First-principles data

Cu3CsS3(111) slab [Pm-3n, #223]; DFT (r2SCAN); E_vac − EF: 4.50 eV